[HSE06] extra hydrogen atom in an interstitial position near the boundary between Al2O3 (amorphous) and In2O3(001) (bixbyite), 0.6 Å into the amorphous Al2O3 from interface 2, bonded to 1 O at charge +1, bonded to 2 Al at charge -1, Fermi level at the VBM of bixbyite In2O3, against H2 molecules (remark: one site in one model; its depth differs with its charge; not checked against measurements): formation energy (charge -1) = 4.63 eV
[HSE06+D3(BJ)] S vacancy near the interface of a-SiO2 on ML MoS2, 1.5 Å into the monolayer MoS2 from interface 1, at a site bonded to 3 Mo, Fermi level at the VBM of monolayer MoS2, against orthorhombic S8 (remark: one site in one model; a nearby site is lower; a lower state of another sort isn't counted; includes a wider rearrangement of the stack; not converged with the cell's size; not checked against measurements): formation energy (charge -2) = 7.03 eV
[RPBE//rev-vdW-DF2] Al(CH3)2Cp adsorbed on Al/Cu-terminated η2-CuAl(001) (axes b < c < a) (remark: the same calculation in rev-vdW-DF2 missed its lab check): formation energy (against Al(CH3)2Cp(g)) = -0.24 eV, formation energy (against Al(s), CH4(g) and H2(g)) = 7.57 eV
[HSE06] O interstitial near where Al2O3 meets the (0001) face of GaN, 0.1 Å into the amorphous Al2O3 from interface 2, the N face, (000-1), of GaN against Al2O3, bonded to 3 Al at charge 0, bonded to 3 Al at charge -2, Fermi level at the VBM of GaN, against O2 molecules (remark: one site in one model; the defect moves or rebonds away from this site; not checked against measurements): formation energy (charge 0) = 0.56 eV
[r2SCAN] germanium vacancy close to the Ge(001)/HfO2 interface, upper Ge(001)/HfO2 interface 1, 7.5 Å into the Ge, site with 4 Ge bonding partners, EF at the VBM of Ge, against Ge (remark: one site in one model; a nearby site is lower; a lower state of another sort isn't counted; not checked against measurements): formation energy (charge 0) = 2.80 eV
[HSE06] interstitial H near the interface of orthorhombic HfO2(100) on amorphous SiO2, 3.5 Å into the orthorhombic HfO2 from interface 1, bonded to 1 O at charge +1, bonded to 3 Hf at charge -1, Fermi level at the VBM of orthorhombic HfO2, against H2 molecules (remark: one site in one model; the H stays a proton, with its electrons on the stack's own atoms; not checked against measurements): formation energy (charge 0) = 2.83 eV
[optB88-vdW//rev-vdW-DF2] C2(ads) on (Al,Co)-terminated CoAl(110) with AlCl(ads) already present at 6.6 nm⁻², supercell area of 0.91 nm² (remark: the same calculation in rev-vdW-DF2 missed its lab check on clean surfaces): formation energy (against CH4(g) and H2(g)) = 3.60 eV
[HSE06] vacant O site near the interface of (001)-oriented monoclinic ZrO2 on amorphous SiO2, 3.5 Å into the amorphous SiO2 from interface 2, at a site bonded to 2 Si, Fermi level at the VBM of monoclinic ZrO2, against O2 molecules (remark: one site in one model; not checked against measurements): formation energy (charge +1) = 3.88 eV, formation energy (charge 0) = 5.01 eV
[RPBE//rev-vdW-DF2] CH3CH2CH2 on aluminum-terminated D0₂₃-structured ZrAl3(110) (remark: the same calculation in rev-vdW-DF2 missed its lab check): formation energy (against CH4(g) and H2(g)) = 2.31 eV
[RPBE//rev-vdW-DF2] OOH/Ir(111) with 3.1 acac nm⁻² preadsorbed, 1.61 nm² cell, acac: acetylacetonate (remark: the same calculation in rev-vdW-DF2 missed its lab check on clean surfaces; the layer rearranges into a lower form than its reference; an adsorbed state may be short-lived; the layer has a lower arrangement that the search missed; the search may have missed a lower arrangement of the layer): formation energy (against H2O(g) and H2(g)) = 4.41 eV
[HSE06] In_Al defect near the interface between amorphous Al2O3 and the amorphous In3GaZn2O8 beneath it, 0.4 Å into the amorphous In3GaZn2O8 from interface 1, at a site bonded to 5 O, Fermi level at the VBM of amorphous In3GaZn2O8, against tetragonal In and fcc Al (remark: one site in one model; a hybrid's energy for a metal is a doubtful reference; not checked against measurements): formation energy (charge 0) = 4.23 eV
[HSE06 (relaxed in HSE06)] oxygen interstitial (O_i) in amorphous InGaZnO4, at a site where it rests at charge 0 as a peroxide ion, with O bonded to Ga at 1.86 Å, Ga at 2.25 Å, and O bonded to Zn at 1.92 Å, Fermi level at the conduction band minimum, against ½O2 (remark: a learned potential made the glass; not checked against measurements, and a related check on crystals missed; one site in one model): formation energy (charge -2) = -1.61 eV
[r2SCAN+rVV10//rev-vdW-DF2] SiH2CH3 adsorbed on Ni/Si-terminated NiSi(111) precovered with 2.6 PF3 per nm², 1.16 nm² cell (remark: the same calculation in rev-vdW-DF2 missed its lab check on clean surfaces; the layer rearranges into a higher form than its reference, and a lower one may exist): formation energy (against CH4(g), SiH4(g) and H2(g)) = -0.50 eV, change in adsorption energy from the clean surface (positive if weaker) = 0.31 eV
[HSE06 (relaxed in HSE06)] amorphous indium zinc oxide (1:5 In:Zn) with one O replaced by Cl, replacing O that was bonded to Zn at 1.94, 1.94, 2.03 and 2.14 Å, Fermi energy at the conduction band edge, with respect to ½Cl2 and ½O2 (remark: a learned potential made the glass; not checked against measurements; one site in one model; includes a lasting rearrangement of the glass): formation energy (charge +1) = 0.58 eV
[r2SCAN] interstitial H near the interface of HfO2 on GaAs(110), 5.4 Å into the amorphous HfO2 from interface 1, the upper (110) face of GaAs against HfO2, bonded to 1 O at charge +1, bonded to 2 Hf at charge -1, Fermi level at the VBM of GaAs, against H2 molecules (remark: one site in one model; the H stays a proton, with its electrons on the stack's own atoms; not checked against measurements): formation energy (charge 0) = 2.07 eV
[r2SCAN] H interstitial near the interfaces of a ZrO2/SiO2/Si(001) gate stack, 1.0 Å into the amorphous ZrO2 from interface 3, the second interface of SiO2 with ZrO2, bonded to 1 O at charge +1, bonded to 2 Zr at charge -1, Fermi level at the VBM of Si, against H2 molecules (remark: one site in one model; the H stays a proton, with its electrons on the stack's own atoms; not checked against measurements): formation energy (charge 0) = 1.77 eV